Task: estimate the RPBE result for the (131) face of YNiGe2 in Cmcm.
Answer: RPBE E_ads(H2, molecular) -0.12 eV